DFT results

1. polar orthorhombic (Pca2_1) HfO2, Zr on 25% of cation sites, dopants filling adjacent cation planes in turn, planes normal to the polar phase's c axis, σ = 0, Hf24Zr8O64 simulation cell, monodomain, direction 1 = longest axis, direction 3 = +P defined from the fluorite structure: DFT-PBEsol (remark: not checked against measurements) 33 component of the piezoelectric strain tensor d -2.1 pm/V, 31 component of the piezoelectric strain tensor d -2.5 pm/V, 32 component of the piezoelectric strain tensor d -2.1 pm/V, 15 component of the piezoelectric strain tensor d -2.6 pm/V, 24 component of the piezoelectric strain tensor d 8.0 pm/V, d33,f with in-plane substrate clamping, along c -3.61 pm/V
2. TaN (space group P-6m2), Ag on Ta's site: PBEsol on r²SCAN geometries (remark: not checked against measurements) solution energy of Ag relative to bulk Ag and bulk Ta 5.06 eV
3. amorphous SiO2 film surface with an areal OH density of 4.1/nm², reaction O-H* + MoCl5 → O-MoCl4* + HCl at a full inhibitor layer of butylphosphonic acid (bound by BuPO3H2 + OH* → PC4H10O3* + H2O; 3.4 per nm²), 1.45 nm² surface unit cell, gas-phase pressure of 10 Pa: transition-state theory on optB88-vdW//r²SCAN+rVV10 (remark: not checked against measurements; a higher saddle may lie on the way; from a constrained structure, not a true saddle; one patch of a glass that a learned potential made; the slab has a lower form; with estimated vibrations) base-10 logarithm of the unimolecular rate constant from the adsorbed state in s⁻¹ at 400 °C -9.8
4. V_O filled by one H in amorphous Ga-Zn-O, Ga:Zn = 1:1, averaged over sites, Fermi level at EC, chemical potentials from ½O2 and ½H2: HSE06 (relaxed in HSE06) (remark: a learned potential made the glass; not checked against measurements) E_form, charge state +1 3.93 eV
5. pair of neutral P and Cl atoms in vacuum, spin-polarized (unrestricted), lowest state found: scalar-relativistic ωB97M-V (remark: unlike r2SCAN's) number of excess majority-spin electrons at a distance of 0.4 Å 2, number of excess majority-spin electrons at a distance of 0.45 Å 2, number of excess majority-spin electrons at a distance of 0.5 Å 2, number of excess majority-spin electrons at a distance of 0.6 Å 2, number of excess majority-spin electrons at a distance of 0.7 Å 2
6. pair of neutral H and Sn atoms in vacuum, lowest electronic state found, classical scattering, repulsive part of the potential, vs. center-of-mass energy: scalar-relativistic Hartree-Fock (remark: not checked against measurements) cross section for momentum transfer at an energy of 100 eV 1.15 Å², cross section for momentum transfer at an energy of 300 eV 0.540 Å², cross section for momentum transfer at an energy of 1000 eV 0.200 Å², cross section for momentum transfer at an energy of 3000 eV 0.0641 Å²
7. (111)-oriented copper with 4.6 × 10¹⁴ fluorine atoms/cm² added to its bare surface, recoil ejection of CuF from the surface, kick along the outward normal to the group CuF as a whole with ligands that it shared with its neighbours, which has 9 Cu-Cu and 2 F-Cu bonds to the surface and whose Cu lies 1.45 Å below the highest atom, 0.66 nm² cell at 0 K, one trajectory after a recoil of 5.387 eV: r²SCAN molecular dynamics (remark: may be off, as the trajectory didn't conserve energy well) sum of the sphere-projected local magnetic moments on the CuF at 15.4 fs 0.00 μB, sum of the sphere-projected local magnetic moments on the CuF at 30.9 fs 0.00 μB, sum of the sphere-projected local magnetic moments on the CuF at 50.48 fs 0.00 μB, sum of the sphere-projected local magnetic moments on the CuF at 70.04 fs 0.00 μB, sum of the sphere-projected local magnetic moments on the CuF at 92.92 fs 0.00 μB, sum of the sphere-projected local magnetic moments on the CuF at 122.34 fs 0.00 μB
8. a 6-atom Sn cluster on monolayer WSe2, unreacted with the surface: rev-vdW-DF2 (remark: the same calculation in r2SCAN+rVV10 missed its lab check; the flat form isn't level) energy of the heaped or upright form less the flat-lying form -0.96 eV
9. gas-phase reaction Se(SMe)2 → Se(SMe) + SMe: a collision-limit estimate on ωB97M(2)//PBE0-D3(BJ) (remark: not checked against measurements) maximum possible log10 k∞ at 200 °C, k∞ in s⁻¹ -4.4, maximum possible log10 k∞ at 300 °C, k∞ in s⁻¹ -0.3, maximum possible log10 k∞ at 400 °C, k∞ in s⁻¹ 2.5
10. gas-phase ion-pair formation e⁻ + RhCp(NH3) → Rh(NH3)⁺ + Cp⁻ + e⁻: PBE0-D3(BJ)//ωB97X-D3(BJ) (remark: not checked against measurements) thermochemical onset at 0 K 7.60 eV
11. clean Ni(110) surface after uptake of 8.8 H atoms/nm², reaction 1/2 H2(g) → H(surface), 0.68 nm² surface cell: rev-vdW-DF2//r²SCAN+rVV10 (remark: r2SCAN+rVV10 missed its lab check; its electronic state is in doubt) cumulative average reaction energy up to this coverage, starting from zero -0.42 eV, interval-averaged reaction energy (coverage from 5.9/nm² to the current coverage) -0.37 eV
12. hydrogenated amorphous silicon carbonitride (a-SiCN:H, 39 at.% H, Si36N22C28H54 cell), reaction Si-CH3 + H2 → Si-H + CH4 of one molecule with one Si-CH3 bond, at one 1.85 Å Si–C linkage selected for a low-energy final state, target Si bonded to 2 N and 2 C, leaving C to 3 H and 1 Si, with Si–C–X angles of 108°, 110° and 114°: rev-vdW-DF2 on r²SCAN+rVV10 geometries (remark: not checked against measurements; the glass is a bond-switching model) energy of the pre-reaction complex relative to the gas-phase molecule and the bare glass -0.04 eV